Computed values

Cu2Al3 (space group P-3m1), Hg substituting for Al (11-fold site), under +1.6% of biaxial strain in the (0001) plane, 1 in 27 / PBE / unit-cell parameter a: 4.209 Å / unit-cell parameter c: 5.020 Å / ⟨dNN⟩ (dopant site, 11-fold coordination): 2.835 Å / volumetric strain based on volume per atom: 0.360 %